Calculated properties

crystal	system	functional	smallest-magnitude principal ⁹Be hyperfine value [MHz]	principal hyperfine value of Be-9, middle in magnitude [MHz]	⁹Be hyperfine tensor principal value of greatest absolute size [MHz]
hexagonal boron nitride	pair made of a Be-on-B substitution and an Al-on-B substitution (Be<sub>B</sub>–Al<sub>B</sub>), at the measured lattice, charge +1, spin 1, about C1 symmetry, nucleus: Be with 3 N at 1.55 to 1.58 Å, part of the defect, 1.58 Å from the atom with the most spin	HSE06	3.00	4.72	5.88